Simulation summary

Task: estimate the r2SCAN+rVV10 result for Pd2ZrBaSb2 (No. 164).
Answer: NN Pd–Sb separation 2.72 Å, NN Zr–Pd separation 2.87 Å and NN Ba–Sb separation 3.48 Å

Task: estimate the r2SCAN+rVV10 shifted to the HSE06 gap result for Hg3MgSe4 (No. 121).
Answer: calculated optical absorption onset relative to Eg 0.03 eV, direct absorption edge (α = 10 μm⁻¹) 2.16 eV, 589 nm absorption coefficient due to k-conserving transitions 9.6 per μm and η_max of an ideal 0.5 μm thick solar cell (direct transitions only) 24.7 %

Task: estimate the r2SCAN result for PbLi2GeO4 (No. 31).
Answer: average Bader volume per Li atom 3.2 Å^3, average Bader volume per Pb atom 22.8 Å^3, average Bader volume per Ge atom 8.0 Å^3 and average Bader volume per O atom 15.7 Å^3

Task: estimate the r2SCAN+rVV10 result for the 119Sn Mössbauer spectrum of Na2RaSnS4 (I-42m).
Answer: Sn isomer shift δ (vs. CaSnO3 or SnO2) 1.25 mm/s, Mössbauer quadrupole splitting of tin -0.12 mm/s, Sn-site Vzz 1.40 ×10²¹ V/m² and Sn quadrupolar asymmetry parameter ηQ 0.00

Task: estimate the r2SCAN result for AlCa2O3F (No. 129).
Answer: electron DOS mass mde 0.97 m0, Nc at 300 K 2.4e+19 per cm³, energy separation to the next conduction band 0.00 eV, mh 1.3 m0, valence-band density-of-states effective mass 3.2 m0 and effective DOS Nv (T = 300 K) 1.4e+20 per cm³

Q: What does r2SCAN give for Au2Cu2PtPd2 (No. 12)?
A: The NN Pt–Cu separation is 2.70 Å, the shortest Pd–Pd distance is 2.71 Å and the shortest Au–Au distance is 2.72 Å.

Q: What does r2SCAN give for Al5Ru6Fe (No. 71)?
A: The density of electronic states at εF is 0.60 per eV per atom.

Q: What does r2SCAN+rVV10 shifted to the HSE06 gap give for CsCeZnTe3 (Cmcm)?
A: The calculated optical absorption onset relative to Eg is 0.97 eV, the direct absorption edge (α = 10 μm⁻¹) is 3.51 eV, the 589 nm absorption coefficient due to k-conserving transitions is 0.00 per μm and the η_max of an ideal 0.5 μm thick solar cell (direct transitions only) is 5.0 %.